Computed values

gas-phase dissociative ionization e⁻ + PtMe3(OH) → PtMe2(OH) + CH3⁺ + 2 e⁻
functional: ωB97M-V//ωB97X-D3(BJ)
remark: not checked against measurements
thermodynamic threshold (T = 0 K): 11.81 eV

Si(100)-(2×1), with one H on each dimer atom, band of the bend of CH bonded to two C and Ru (the 5th highest in wavenumber of 6 such; 2 modes per cell) at the reacting site after the step Si-H* + RuCp2 → Si-Ru(C5H5)* + CpH, 1.2 nm² cell
functional: rev-vdW-DF2
remark: not checked against measurements; the product may have lower forms
infrared intensity I_⊥ (per cell, field perpendicular to the surface plane): 0.1 km/mol